Computed values

## HfO2 in Pca21, C on O's site next to N on O's site, charge 0, spin 1/2, on the O site with 4 Hf at a mean 2.18 Å and the O site with 4 Hf at a mean 2.18 Å, about C1 symmetry, nucleus: O with 3 Hf at 2.04 to 2.15 Å, 2.73 Å from the atom with the most spin
r²SCAN on HSE06 geometries results
remark: the electron may be partly the host's own; in a test radical the isotropic part was over 25% off the all-electron value
Fermi contact hyperfine coupling a_iso of ¹⁷O: -10.4 MHz
electron–nuclear dipolar coupling constant T for ¹⁷O (A∥ = A_iso + 2T): -4.75 MHz

## alpha-Al₂O₃, gallium–carbon complex (Ga_Al–C_O), charge 0, spin 1, about C1 symmetry, nucleus: O with 4 Al at 1.85 to 2.05 Å, 2.59 Å from the atom with the most spin
PBEsol on HSE06 geometries results
Fermi contact hyperfine coupling a_iso of ¹⁷O: -10.9 MHz
electron–nuclear dipolar coupling constant T for ¹⁷O (A∥ = A_iso + 2T): -4.76 MHz
¹⁷O NQCC: 2.17 MHz
spin-up minus spin-down electron count in the atom's Voronoi cell: 0.058 electrons